First-principles data

Calculations on ScMg2Cu (space group I4/mmm) with r2SCAN meta-GGA yield an optical reflectivity R at 450 nm of 49 %, an optical reflectivity R at 550 nm of 55 %, an optical reflectivity R at 633 nm of 62 % and an optical reflectivity R at 650 nm of 62 %.

With r2SCAN meta-GGA, we obtain for monoclinic Bi2Cu(SeO3)4 (space group #14) a dE_g/dP of 12.4 meV/GPa, a computed change in band gap per unit volumetric strain of -0.42 eV, a computed slope of the minimum direct gap vs. ln(V/V0) of -0.86 eV, a relative change in magnetic moment per unit volumetric strain, (dM/M)/(dV/V) of 0.11 and an incompressibility K of 33.9 GPa.

Calculations on orthorhombic YScZr2N4 (space group #74) with r2SCAN meta-GGA yield an interband part of Im ε(ω) at a photon energy of 3 eV of 2.2 and an interband part of Im ε(ω) at a photon energy of 5 eV of 5.1.

With r2SCAN meta-GGA, we obtain for monoclinic BaTl4 (space group #12) a shear modulus G of 11.0 GPa, a Young's modulus of elasticity of 29.6 GPa, a ν of 0.34, a D_calc of 9.81 g/cm^3, an incompressibility K of 31.4 GPa and an elastic anisotropy index Aᵁ of 0.60.

Calculations on rhombohedral CuAu6Zn8 (space group #148) with r2SCAN meta-GGA yield an unscreened plasma frequency of 6.63 eV, a root mean square (RMS) electron velocity on the Fermi surface of 9.66 ×10⁵ m/s, a product of resistivity and mean free path of 11.5 ×10⁻¹⁶ Ω m², a minimum plasma frequency of 6.50 eV, a plasma frequency along the direction where it is highest of 6.88 eV and a resistivity scaling figure of merit ρλ for the best axis of 10.7 ×10⁻¹⁶ Ω m².

Calculations on orthorhombic Fr2ZnS2 (space group #72) with r2SCAN+rVV10 yield a shear modulus G of 8.0 GPa, a Young's modulus of elasticity of 21.7 GPa, a ν of 0.36, a D_calc of 5.82 g/cm^3, an incompressibility K of 24.4 GPa and an elastic anisotropy index Aᵁ of 5.6.

Calculations on monoclinic CaPt2Ge2 (space group #12) with r2SCAN meta-GGA yield an interband part of Im ε(ω) at a photon energy of 3 eV of 11 and an interband part of Im ε(ω) at a photon energy of 5 eV of 6.6.

With r2SCAN+SOC, we obtain for monoclinic C8H12O4S (space group #4) a valence-band spin-splitting energy of 0.00 meV and a conduction band spin-splitting energy of 0.00 meV.

Calculations on orthorhombic Sc3Au2In2 (space group #65) with r2SCAN meta-GGA yield a C44 of 25.3 GPa, a C55 of 47.8 GPa and a C66 of 51.4 GPa.

With r2SCAN meta-GGA, we obtain for PdAuZn4 (space group C2/m) a C46 of 1.9 GPa.

With r2SCAN meta-GGA, we obtain for SrMg2Ga6 (space group Immm) (remark: metallic, and in good metals electrons carry most of the heat) a K/G of 1.50, a vl of 4.59 km s⁻¹, a transverse speed of sound of 2.73 km s⁻¹, an average sound speed v_avg of 3.02 km s⁻¹, a Debye temperature TD of 327 K and a theoretical minimum κL of 0.74 W/m·K.

With r2SCAN+U, we obtain for tetragonal SrCa3Mn2O8 (space group #99) a K/G of 1.62, a vl of 7.89 km s⁻¹, a transverse speed of sound of 4.59 km s⁻¹, an average sound speed v_avg of 5.09 km s⁻¹, a Debye temperature TD of 665 K and a theoretical minimum κL of 1.8 W/m·K.

Calculations on rhombohedral Sr2Rh3Ga (space group #166) with r2SCAN meta-GGA yield a shear modulus G of 41.6 GPa, a Young's modulus of elasticity of 110 GPa, a ν of 0.32, a D_calc of 8.01 g/cm^3, an incompressibility K of 103 GPa and an elastic anisotropy index Aᵁ of 0.32.

With r2SCAN meta-GGA, we obtain for tetragonal LaMnCuP2 (space group #119) an electronic density of states at the Fermi level N(EF) of 0.21 per eV per atom.

With r2SCAN meta-GGA, we obtain for La3Au4Si2 (space group C2/m) a principal component of the electric field gradient at the silicon site of -1.05 ×10²¹ V/m² and a Si quadrupolar asymmetry parameter ηQ of 0.45.

With r2SCAN+U, we obtain for monoclinic SrCoF5 (space group #15) a net spin moment of 0.00 Bohr magnetons per atom.

Calculations on orthorhombic K3Y(BO3)2 (space group #58) with r2SCAN meta-GGA yield a c-axis hole mass mh,c of 1.4 m_0, a mh* along b of 1.6 m_0 and a mh* (∥ a) of 8.4 m_0.

Calculations on triclinic NaAg4F7 (space group #1) with r2SCAN meta-GGA yield a Bader volume averaged over Na sites of 7.9 Å3, a Bader volume averaged over Ag sites of 16.6 Å3 and a Bader volume averaged over F sites of 13.3 Å3.

Calculations on tetragonal CsBr4Cl (space group #141) with r2SCAN+rVV10 yield a hole effective mass in the ab plane of 0.26 m_0 and a c-axis hole mass mh,c of 26 m_0.

With r2SCAN+rVV10, we obtain for orthorhombic Bi3AlS6 (space group #36) an incompressibility of 61 GPa.

With r2SCAN meta-GGA, we obtain for Ba3Pd4Ag2 (space group C2/m) a C46 of 6.0 GPa.

With r2SCAN meta-GGA, we obtain for tetragonal Sc5Pt4In (space group #123) a Bader volume averaged over Sc sites of 10.7 Å3, a Bader volume averaged over Pt sites of 25.9 Å3 and a Bader volume averaged over In sites of 30.3 Å3.

With r2SCAN+U, we obtain for rhombohedral ScIn2VO6 (space group #146) a Curie–Weiss θ of -3.5 K.

With r2SCAN+U, we obtain for trigonal Rb3Li2PuF9 (space group #164) a magnitude of the spin contribution to the plutonium magnetic moment in the presence of SOC of 3.34 μB and a net spin magnetisation including spin-orbit coupling of 3.84 μB per formula unit.